1. Ca2Sr6N4Se (R3m, #160): DFT (r2SCAN) (remark: doubtful) hole effective mass (harmonic mean over directions) 0.862 m₀
2. Al2IrCu3Ta2 (P4mm, #99): vdW-DF-cx (remark: doubtful: it includes the strain energy of another functional's geometry) formation energy from the elements -0.3 eV atom⁻¹
3. TaMoZnPt (Pmmm): r2SCAN+SOC formation energy from the elements -0.3 eV atom⁻¹
4. BaPt4O8 (R-3m): DFT (r2SCAN) volume 16 Å³ per atom
5. CrVZr2 (R-3m, #166): DFT (PBEsol) magnetic moment 0.4 μB/atom
6. Cd4Se3O (Cm, #8): MACE-MPA-0 (machine-learned potential) incompressibility 47 GPa
7. Lu4O4H3F (Pm): hybrid DFT (HSE06) density ρ 9.027 g/cc, average nearest-neighbor distance ⟨d_NN⟩ 2.224 Å, a 6.413 Å, b lattice parameter 3.697 Å, lattice parameter c 6.459 Å, cell angle beta (conventional cell) 109.3 degrees
8. wurtzite zinc oxide (P63mc, #186), +3.6% shear strain between [1-100] and [11-20]: hybrid DFT (HSE06) calculated electronic band gap 2.5 eV; vs observed: unstrained ZnO (P63mc): band gap 3.2 eV (300 K)
9. AlLa (Pm-3m, #221): DFT (r2SCAN) (remark: without LO-TO splitting) highest optical phonon frequency at Γ 191 cm-1
10. Cd4PbSeTe4 (R3m, #160): r2SCAN50 volume 35 Å³ per atom
11. Au4Ag2ZnCd (I4/mmm): DFT (PBEsol) (remark: without LO-TO splitting) highest optical phonon frequency at Γ 166 cm-1
12. SrTaNO2 (P4mm): DFT-LDA volume 13 Å³ per atom
13. CuAg2Pd5 (I4/mmm, #139): SevenNet-0 (machine-learned potential) minimum optical phonon frequency ω_min at the Γ point (imaginary modes negative) 45.73 cm-1
14. Ta2Nb3C2N3 (P-6m2): DFT (PBEsol) electron-phonon resistivity at 300 K 29 μΩ cm
15. Cd3Ca2SrSe6 (C2, #5): hybrid DFT (HSE06) calculated electronic band gap 2.1 eV
16. Al3MnTiHf2 (P6mm, #183), -2% uniaxial strain along [11-20]: PBEsol+SOC average DOS within approximately ±0.2 eV of the Fermi level 0.777 states/eV per atom, maximum local spin moment 2.364 Bohr magnetons, largest magnitude of the atomic orbital moment μ_L 0.026 Bohr magnetons